Calculated properties

At the r2SCAN+rVV10 level, a freestanding (101)-oriented Hf$_{0.5}$Zr$_{0.5}$O$_2$ thin film 8 cation layers thick, cut from the ferroelectric orthorhombic Pca2_1 phase (polar axis c, Hf and Zr in alternate planes, 1×2 cell, with 1 × (OH⁻ added on the positive face and H⁺ added on the negative face) per 74 Å² cell) (remark: not checked against measurements) shows a mean bond length in cation plane 7 from the P+ surface of 2.129 Å and a mean bond length in cation plane 8 from the P+ surface of 2.076 Å.